HSE06 on r2SCAN geometries gives an In atom (bonded to 5 O; 3.63 Å from the defect) at interstitial H (charge -1; as H on metal; nearest metals Ga at 1.6 Å, In at 2.5 Å, In at 2.8 Å, In at 3.1 Å and Ga at 3.2 Å) in amorphous InGaZnO4 (remark: such values missed their lab check, which had only other elements; a learned potential made the glass; usually not the lowest form at this charge) a quadrupole coupling C_Q of ¹¹⁵In of -106 MHz.